Simulation summary

crystal & case & method & remark & energy to give off N2 by the RPA [eV per molecule] \\
\hline
delta-VN & reaction: release_N2 & the RPA on a reaction (on r2SCAN's orbitals, with some energies from r2SCAN) & from its rivals & 3.17 \\